DFT results

rhombohedral KBiO2 [R-3m] | PBE+D4 | hole effective mass (harmonic mean over directions): 2.489 m_e | arithmetic mean of the Voigt and Reuss shear moduli: 39.16 GPa | aggregate Young's modulus Y (VRH): 99.16 GPa | C11: 139.4 GPa | C12: 47.53 GPa
cubic Zn2GaSi [Fm-3m] | DFT (PBE) | V/N: 17 A^3/atom